* BaBeSi2S6 (I4/mcm): r2SCAN+rVV10 bulk modulus 33 GPa
* TiTa6Fe6 (R-3m, No. 166), (0001) surface: r2SCAN meta-GGA adsorption energy of whole CH4 in r2SCAN -0.17 eV